Calculated properties

interstitial H in amorphous In-Si-O with an In/Si atomic ratio of 14/1, site-averaged by HSE06 (remark: a learned potential made the glass; not checked against measurements; in r2SCAN it would probably ionise first at some sites) => lowest barrier for a single H hop between metal atoms, charge state -1 0.82 eV
interstitial O in amorphous In-Ga-Zn oxide (In:Ga:Zn = 2:3:1), mean over sites by r2SCAN (remark: a learned potential made the glass; not checked against measurements; it may sooner change its charge at some sites; a lower hop is often missed) => lowest single-hop barrier (charge -2, the spare oxide ion moves on) 0.85 eV